Compound, System, Method, Remark, Average defect scattering rate of 2 THz phonons from the force-constant difference alone [ns⁻¹], Average defect scattering rate of 3 THz phonons from the force-constant difference alone [ns⁻¹], Average defect scattering rate of 4 THz phonons from the force-constant difference alone [ns⁻¹], Average defect scattering rate of 6 THz phonons from the force-constant difference alone [ns⁻¹], Average defect scattering rate of 8 THz phonons from the force-constant difference alone [ns⁻¹], Average defect scattering rate of 12 THz phonons from the force-constant difference alone [ns⁻¹]
beta-silicon nitride, "Si-site Al (Al_Si), neutral, 1 unpaired electron, 1e20 defects/cm³", r2SCAN + T-matrix and Boltzmann transport, this method missed its lab check; leaves out scattering by the defect's spin or reorientation; this method makes the pure crystal's conductivity far too high; sensitive to a small gap between the defect's levels, 0.65, 6.7, 10, 66, 120, 100